DFT results

DD-r2SCAN gives Hᵢ-V_N in beta-trisilicon tetranitride in P6₃/m (3-fold Si-coordinated N site, mean distance 1.73 Å, total magnetic moment 1 μB for q = +1 and 0 μB for q = 0, metastable configuration for q = 0) (remark: one charge is never the lowest (negative U)) a configuration coordinate displacement ΔQ for the +1/0 transition of 2.71 amu^½ Å and a maximum displacement of any atom between the q = +1 and q = 0 geometries of 0.30 Å. HISS predicts that V_O-Ge_Al in corundum (aluminium oxide) (total spin moment of 1 μB in the -2 charge state and 0 μB in the -3 charge state) (remark: the same atoms are lower as another defect) has a configuration coordinate displacement ΔQ for the -2/-3 transition of 2.59 amu^½ Å and a maximum displacement of any atom between the q = -2 and q = -3 geometries of 0.22 Å.